| Formula | Symmetry | Method | Result |
|---|---|---|---|
| RbAgCrO4 | P-3m1 | r2SCAN+rVV10 | density 4.88 g/cm³; energy above competing phases 75 meV/atom; cohesive energy 4.35 eV/atom |
| Nb3Os | Fm-3m | DFT-r2SCAN | magnetic moment 0.0 μB per atom |